{"formula": "a bilayer of α-In2Se3-type Ga2Se3 (fourfold side up) on α-In2Se3-type Ga2Se3 (fourfold side down) midway between AbBcA BcAaB and AbBcA CaBbC stacking", "case": "sites lettered from the bottom, anions in capitals", "xc": "DFT (LDA)", "remark": "not checked against measurements", "energy relative to AbBcA BcAaB stacking [meV per unit cell]": 27.50, "vertical distance between the nearest atomic planes of adjacent layers [angstrom]": 3.124}
{"formula": "bilayer of α-In2Se3-type In2S3 (fourfold side up) on α-In2Se3-type In2S3 (fourfold side down) in AbBcA AbCcA stacking", "case": "stacking notation starts at the bottom, capitals mark anions", "xc": "DFT (LDA)", "remark": "not checked against measurements", "energy relative to AbBcA BcAaB stacking [meV per unit cell]": 88.45, "vertical distance between the nearest atomic planes of adjacent layers [angstrom]": 3.638}
{"formula": "bilayer of α-In2Se3-type Ga2S3 (fourfold side up) on α-In2Se3-type Ga2S3 (fourfold side down) in AbBcA CaBbC stacking", "case": "stacking notation starts at the bottom, capitals mark anions", "xc": "optB86b-vdW", "remark": "not checked against measurements; sensitive to the choice of valence shells", "energy relative to AbBcA BcAaB stacking [meV per unit cell]": 9.35, "vertical distance between the nearest atomic planes of adjacent layers [angstrom]": 3.112}